First-principles data

Calculations on cleavage on the (211) plane of ScN (Fm-3m) with r2SCAN (remark: this method missed its lab check; may depend on the slab's thickness; leaves out plastic flow and lattice trapping) yield a Griffith fracture toughness K_Ic (min. over crack front orientations) of 1.52 MPa m^0.5 and a Griffith K_Ic for the toughest crack-front direction of 1.54 MPa m^0.5. Calculations on cleavage along the (100) plane of Mo₂C (molybdenum hemicarbide) (No. 60) (ζ-Fe2N-type structure, axes a < c < b) with r2SCAN (remark: this method missed its lab check; leaves out plastic flow and lattice trapping) yield a Griffith fracture toughness K_Ic (min. over crack front orientations) of 1.63 MPa m^0.5 and a Griffith K_Ic for the toughest crack-front direction of 1.65 MPa m^0.5. Calculations on cleavage along the (210) plane of NiAl (nickel monoaluminide) (No. 221) with r2SCAN (remark: this method missed its lab check; r2SCAN probably overstates the clean faces' magnetism; leaves out plastic flow and lattice trapping) yield a Griffith fracture toughness K_Ic (min. over crack front orientations) of 0.97 MPa m^0.5 and a Griffith K_Ic for the toughest crack-front direction of 1.05 MPa m^0.5. Calculations on cleavage on the (101) plane of IrSi (Pnma) (MnP-type structure, axes b < a < c) with r2SCAN (remark: this method missed its lab check; leaves out plastic flow and lattice trapping) yield a Griffith fracture toughness K_Ic (min. over crack front orientations) of 1.07 MPa m^0.5 and a Griffith K_Ic for the toughest crack-front direction of 1.20 MPa m^0.5.